First-principles data

Within RPBE//rev-vdW-DF2, Si3H8* on CH3-precovered Si-terminated t-WSi2(112) (4.8 CH3 per nm²) (surface cell area 1.24 nm²) (remark: the same calculation in rev-vdW-DF2 missed its lab check on clean surfaces) is found to have an adsorption energy (negative values indicate binding) of 0.29 eV and a change in adsorption energy relative to the clean surface (positive = weaker binding) of 0.02 eV.
Within HSE06 hybrid DFT, an O-vacancy–N complex near the interface of HfO2 on SiO2 on Si(001) (0.1 Å into the amorphous SiO2 from interface 1, the upper (001) face of silicon against SiO2) (remark: one site in one model; not checked against measurements) is found to have a N binding energy at fixed charge state q = 0 (free-atom reference, positive = bound) of 5.03 eV, a N binding energy at fixed charge state q = -1 (free-atom reference, positive = bound) of 7.79 eV, a binding energy referenced to a single N atom in vacuum (p-type limit with EF at the Si VBM, positive for exothermic binding) of 5.38 eV, a binding energy Eb with respect to a free N atom (EF at Si mid-gap, Eb > 0 if bound) of 5.22 eV and an Eb vs. free N atom (EF = EC of Si, positive if bound) of 5.79 eV.
The iron interstitial in sapphire (alumina) (net magnetization 1 μB (q = -1), 2 μB (q = -2)) was studied in HISS (remark: one charge is never the lowest (negative U); the spin is unsure), where its mass-weighted lattice relaxation ΔQ between the -1 and -2 charge states equals 6.39 amu^½ Å and its maximum atomic displacement between charge states -1 and -2 equals 0.67 Å.
Within r2SCAN meta-GGA, Sn solute at the fcc Ir Σ7 (321)[-111] STGB (occupying Ir lattice sites, 1.21 solutes per nm²) is found to have a nearest-neighbour Sn–Ir spacing (minimum) of 2.57 Å, a net Bader charge of the Sn solute atom of 1.14 e and a GB expansion along the plane normal, referenced to the clean GB of 0.06 Å.
Within DD-r2SCAN, the complex formed by a zinc monovacancy and a tungsten dopant on an indium site in IGZO (P2/m) (cations ordered, In site, first shell of 6 O with mean distance 2.19 Å, m_tot = 1 μB at q = +2 and 0 μB at q = +1) (remark: such values missed their lab check) is found to have a full width at half maximum of the emission band at 0 K for electron capture at charge +2 of 0.47 eV.
Within PBE0-D3(BJ)//ωB97X-D3(BJ), the InCl2I···HI precursor complex on the gas-phase protolysis pathway to InClI2 + HCl (singlet state) (remark: not checked against measurements) is found to have an enthalpy minus the summed enthalpies of the isolated reactants, all at 298 K of -31.1 kJ/mol.
Within HSE06 hybrid DFT, the complex formed by a lithium dopant on a gallium site and an iron dopant on a gallium site in beta-gallium oxide (C2/m) (charge 0, spin 5/2, on the Ga site with 4 O at a mean 1.84 Å and the Ga site with 6 O at a mean 2.00 Å, about C1 symmetry, nucleus: O with 2 Ga at 1.85 to 1.97 Å and 1 Fe at 1.93 Å, 1.93 Å from the atom with the most spin) is found to have an isotropic ¹⁷O HFCC of -10.4 MHz, an axial component of the ¹⁷O hyperfine tensor, (A∥ − A_iso)/2 of -1.08 MHz, an e²qQ/h for ¹⁷O of 5.51 MHz, an electric field gradient asymmetry parameter of 0.40, a Voronoi spin population of the atom of 0.075 electrons and a s-orbital spin population in the atom's PAW sphere of 0.006 electrons.
Within HSE06-D3(BJ)//r2SCAN+rVV10, the etch step (*Ge)(*GeH)2Ge(OH) + HF(g) → (*Ge)(*GeH)GeF(OH) + *GeH2 (HF breaking the Ge-Ge chain bond) on hydrogen-terminated germanium (110) with one Ge-H bond per top-layer atom (1.36 nm² surface cell) (remark: not checked against measurements) is found to have a binding energy of the reactant to the surface (negative if bound) of -0.53 eV and a reaction energy from separated reactants to product of 0.63 eV.